Calculations on the (100) surface of HfO2 in Pca21 (10.4 Å film) with MACE-MPA-0+D3(BJ) (machine-learned potential) (remark: doubtful: a label or description may not fit the structure that was computed) yield a surface energy of 1.51 J/m2.